A surface Al atom (bonded to 5 O, and to O of the adsorbate; 3.4 Å below the adsorbate-free surface's top heavy atom) beside reacted OH (turned into H2O (with H from the slab, on Al)) on amorphous Al2O3 with 7.2 OH groups/nm² (coverage 0.90 per nm²) was studied in PBEsol ΔSCF on r2SCAN+rVV10 geometries (remark: its lab check passed, but had no case like this; one small patch, and a learned potential made the glass; the surface is metastable, as it has a lower form; other products may be lower), where its core-level Al 2p3/2 binding-energy shift (relative to the substrate's own line) equals 0.00 eV.